Computed values

Crystal & Space group & Method & Average distance d_avg from Os to the 4 nearest atoms [Å] \\
\hline
orthorhombic Ba₃Os₂RuRh₃P₆ & F222 & r2SCAN & 2.328 \\